First-principles data

With PBEsol, we obtain for orthorhombic VTaN2 (space group Pmm2) (-1% uniaxial strain parallel to [100]) (remark: doubtful) a density of states within about 0.2 eV of the Fermi level of 0.105 states/eV per atom.
With PBE, we obtain for orthorhombic WNbO4 (space group Cmmm) (+0.75% uniaxial strain parallel to [100]) a density of states within about 0.2 eV of the Fermi level of 0.475 states/eV per atom.
Calculations on Ta2NbC3 (space group I4/mmm) with AM05 yield a density of states within about 0.2 eV of the Fermi level of 0.277 states/eV per atom.
With LDA, we obtain for Li2AgPd (space group Fm-3m) a density of states within about 0.2 eV of the Fermi level of 0.224 states/eV per atom, a shear modulus (Hill average) of 21.22 GPa, a Young's modulus (Hill average) of 58.45 GPa, an elastic constant C11 of 85.57 GPa, an elastic constant C12 of 76.07 GPa and an elastic constant C44 of 50.26 GPa.